Compound; Space group; System; Method; Remark; Result
ion-pair production in the gas phase (e + CHFClI → CFClI⁺ + H⁻ + e); -; -; r2SCAN-D4//ωB97X-D3(BJ); not checked against measurements; thermochemical threshold energy at 0 K 11.05 eV
aqueous cleavage of the Si-N bond of Si(OH)-NH at a corner of the cage Si4(NH)6, whose other corners bear H (a cluster model of silicon nitride) by water; -; 3 additional explicit water molecules, pure water, direct pathway without an adduct; PBE0-D3(BJ)/SMD//B3LYP-D4; "this method missed its lab check; the change with temperature is unreliable; ωB97M-V's Si-N barriers are far below those from measured etch rates"; "log10 of the Eyring rate per bond in s⁻¹ (80 °C, in pure water) 3.6; log10 of the Eyring rate per bond in s⁻¹ (160 °C, in pure water) 3.7"
aqueous [MoCl(H2O)5]²⁺; -; octahedral, quartet; B3LYP-D4/C-PCM with no outer waters; -; highest harmonic wavenumber 3790 cm-1
initially bare amorphous InGaZnO4, after replacing 7.7 O per nm² by 2 Cl each; -; removal of one surface atom as InCl3(g), 1.16 nm² cell; HSE06//r2SCAN+rVV10; "not checked against measurements; a rebuilt layer, which a real surface needn't reach; an upper bound; one patch of a glass that a learned potential made"; removal energy (at the easiest site found, with any ligands taken from the surface) 0.77 eV
gas-phase dissociative ionization e⁻ + YEtCl2 → YEtCl⁺ (rearranged) + Cl + 2 e⁻; -; -; PBE0-D3(BJ)//ωB97X-D3(BJ); not checked against measurements; thermochemical threshold energy at 0 K 11.16 eV
diamond cubic Si; Fd-3m; Cu on Si's site, net spin 1 μB at charge 0 and 0 μB at charge -1; DD-r2SCAN; "the spin is unsure; a lower electronic state was found; such values missed their lab check"; emission width at 0 K (hole capture at charge -1) 0.08 eV
anatase-type TiO₂ containing 1 oxygen vacancy and 2 Ti-site Gd for every 12 formula units; -; most stable configuration found, fully relaxed cell, P1 symmetry; r2SCAN+rVV10; "not checked against measurements; the anatase cell is partly reconstructed; 4f levels left out"; "share of O in the valence band edge 0.93; share of Ti in the conduction band edge 0.90; share of O in the conduction band edge 0.09"
reaction Ru(C2H5)Cp(CO)2* → Ru(C2H5)(CO)2* + (Cp)* on Ru(0001) precovered with 7.5 H per nm²; -; slab cell with a surface area of 1.59 nm²; r2SCAN+rVV10//rev-vdW-DF2; "the same calculation in rev-vdW-DF2 missed its lab check on clean surfaces' barriers; DFT didn't follow the whole path"; "activation barrier from the adsorbed reactant 0.58 eV; energy of the transition state relative to the gas-phase reactant -2.50 eV"